Computed values

* gaseous HfEt(NMe2), name: (dimethylamido)(ethyl)hafnium: ωB97M-V//ωB97X-D3(BJ) (remark: the spin-orbit correction may lower a closed shell slightly too much) Hf 6s character of the orbital vacated on vertical ionization 54 %, Hf 5d character of the orbital vacated on vertical ionization 36 %, vacated-MO fraction outside the free atoms' occupied AO shells (vertical ionization) 5 %, RMS radius of the orbital vacated by vertical ionization 1.9 Å